Simulation summary

When mu-Co₇Mo₆ (evaluated at temperature T = 600 K) is calculated with DFT (r2SCAN) (remark: metallic, and in good metals electrons carry most of the heat; the lattice part leaves out scattering by electrons, so may be too high), the lattice thermal conductivity is 5.7 W/(m K), the isotopically pure lattice thermal conductivity is 5.9 W/(m K), the lattice thermal conductivity in 100 nm grains is 4.6 W/(m K), the lattice thermal diffusivity is 1.8 mm²/s, the isochoric heat capacity is 3.17 MJ/(m³ K) and the heat capacity weighted anharmonic linewidth percent of frequency is 1.2.

We ran r2SCAN+rVV10 on GaSe₂ [P1] (evaluated at temperature T = 300 K) and found that its lattice thermal conductivity (a) is 6.2 W/(m K), its lattice thermal conductivity (b) is 2.4 W/(m K) and its lattice thermal conductivity (c) is 3.1 W/(m K).

When Ba₄Mn₃O₁₂Sc [R3̄m] (evaluated at temperature T = 600 K) is calculated with r2SCAN+U, the lattice thermal conductivity is 2.2 W/(m K), the isotopically pure lattice thermal conductivity is 2.2 W/(m K), the lattice thermal conductivity in 100 nm grains is 1.8 W/(m K), the lattice thermal diffusivity is 0.74 mm²/s, the isochoric heat capacity is 2.94 MJ/(m³ K) and the heat capacity weighted anharmonic linewidth percent of frequency is 3.8.

We ran r2SCAN+U on LiFe(PO4)(OH) [P-1] (at 300 K) and found that its lattice thermal conductivity is 5.9 W/(m K), its isotopically pure lattice thermal conductivity is 5.9 W/(m K), its lattice thermal conductivity in 100 nm grains is 4.3 W/(m K), its lattice thermal diffusivity is 2.2 mm²/s, its isochoric heat capacity is 2.67 MJ/(m³ K) and its heat capacity weighted anharmonic linewidth percent of frequency is 2.8.

When ordered InAs₀.₅P₀.₅ [P4̄m2] (evaluated at temperature T = 600 K) is calculated with r2SCAN+rVV10, the lattice thermal conductivity is 14 W/(m K), the isotopically pure lattice thermal conductivity is 14 W/(m K), the lattice thermal conductivity in 100 nm grains is 4.8 W/(m K), the lattice thermal diffusivity is 9.2 mm²/s, the isochoric heat capacity is 1.52 MJ/(m³ K) and the heat capacity weighted anharmonic linewidth percent of frequency is 2.0.

We ran r2SCAN+rVV10 on ordered SrBr₁.₆Cl₀.₄ [P4/n] (evaluated at temperature T = 300 K) and found that its lattice thermal conductivity (a) is 0.90 W/(m K), its lattice thermal conductivity (b) is 0.90 W/(m K) and its lattice thermal conductivity (c) is 0.76 W/(m K).

When PRhSb [P2₁/c] (evaluated at temperature T = 600 K) is calculated with DFT (r2SCAN), the lattice thermal conductivity is 12 W/(m K), the isotopically pure lattice thermal conductivity is 12 W/(m K), the lattice thermal conductivity in 100 nm grains is 6.3 W/(m K), the lattice thermal diffusivity is 5.3 mm²/s, the isochoric heat capacity is 2.18 MJ/(m³ K) and the heat capacity weighted anharmonic linewidth percent of frequency is 0.93.

When B₆GaO₁₈Sr₆Y [R3̄] (evaluated at temperature T = 600 K) is calculated with DFT (r2SCAN), the lattice thermal conductivity is 1.4 W/(m K), the isotopically pure lattice thermal conductivity is 1.4 W/(m K), the lattice thermal conductivity in 100 nm grains is 1.3 W/(m K), the lattice thermal diffusivity is 0.46 mm²/s, the isochoric heat capacity is 2.93 MJ/(m³ K) and the heat capacity weighted anharmonic linewidth percent of frequency is 5.4.